First-principles data

According to rev-vdW-DF2//r2SCAN+rVV10, the reaction Al(C2H5)2* + F* → Al vacancy + AlF(C2H5)2(g) at a top Al atom (originally bonded to 3 F and 3 O) on fluorinated α-Al2O3 (0001) surface with an F coverage of 10.2 nm⁻² (in a rebuilt form of the surface, 1.37 nm² cell) (remark: not checked against measurements; a state may be metastable; the starting site has a lower form; the surface has many rebuilt forms, and lower ones may exist) has a desorption energy of the etch product of 3.15 eV.
At the r2SCAN + T-matrix and Boltzmann transport level, a substitutional Mn impurity at the Al site (Mn(Al)) in aluminium nitride (charge -1, 5 unpaired electrons, no free-carrier scattering, 1e20 defects/cm³, averaged over directions) (remark: this method missed its lab check on dopants that give free carriers; the defect's scattering is probably a little low; leaves out scattering by the defect's spin or reorientation) shows a lattice thermal conductivity at 200 K of 267 W/(m K), a lattice thermal conductivity at 400 K of 129 W/(m K) and a lattice thermal conductivity at 600 K of 88.9 W/(m K).
According to PBEsol + Landauer transport, N impurity at the fcc Rh Σ9 (221)[1-10] symmetric tilt GB (interstitial, 4.62 solute atoms per nm²) (remark: the same calculation in r2SCAN missed its lab check on pure metals' clean boundaries; may not be converged) has a specific resistance added to the clean boundary's of 0.144 fΩ m², a specific resistance of 0.552 fΩ m², a mean electron reflection probability of 55.3 % and a Landauer conductance per area of 1.003 ×10¹⁵ S/m².
At the detailed balance with unit sticking on optB88-vdW//rev-vdW-DF2 level, AlCl3 adsorbed on Ru(0001) (remark: the same calculation in rev-vdW-DF2 missed its lab check on binding energies; some starts fell apart, so it may be short-lived) shows a log10 of the desorption rate constant in s⁻¹ (200 °C) of -7.5, a log10 of the desorption rate constant in s⁻¹ (300 °C) of -3.4 and a log10 of the desorption rate constant in s⁻¹ (400 °C) of -0.6.
At the transition-state theory on optB88-vdW//r2SCAN+rVV10 level, the reaction N-H* + Hf(MeCp)2Me(OMe) → N-Hf(MeCp)2(OMe)* + CH4 (Hf(MeCp)2Me(OMe) = methoxo(methyl)bis(methylcyclopentadienyl)hafnium) on a-Si3N4 with 4.3 NH2/nm² and 4.3 NH/nm² (1.16 nm² cell, gas at 10 Pa) (remark: r2SCAN+rVV10 missed its lab check on sticking probabilities; its edge-sharing tetrahedra may be unusually reactive; one patch of a glass that a learned potential made; the slab has a lower form; with estimated vibrations) shows a log10 of the net rate per site in s⁻¹, ignoring competing reactions (150 °C) of -2.8, a log10 of the net rate per site in s⁻¹, ignoring competing reactions (250 °C) of -3.2, a log10 of the net rate per site in s⁻¹, ignoring competing reactions (350 °C) of -3.4 and a log10 of the net rate per site in s⁻¹, ignoring competing reactions (450 °C) of -3.6.
At the rev-vdW-DF2 level, surface-bound COOH on silicon-terminated C54-TiSi2(111) (remark: this method missed its lab check) shows a formation energy (against H2O(g), CH4(g) and H2(g)) of 1.74 eV.
At the PBEsol on HSE06 geometries level, a Ga-on-N antisite defect (Ga(N)) in gallium mononitride (charge +2, spin 1, about C3v symmetry, nucleus: Ga with 3 N at 1.90 to 1.92 Å and 1 Ga at 2.37 Å, 2.37 Å from the atom with the most spin, mean of 3 alike) (remark: the isotropic part lacks core polarization) shows an isotropic ⁶⁹Ga hyperfine coupling a of 124 MHz and an axial ⁶⁹Ga hyperfine coupling b (A∥ = a + 2b) of 30.2 MHz.
According to RPBE//rev-vdW-DF2, TiNCl3* dissociation into TiCl3* and N* on the N/Ti-terminated TiN(100) surface has an activation barrier from the adsorbed reactant of 2.60 eV.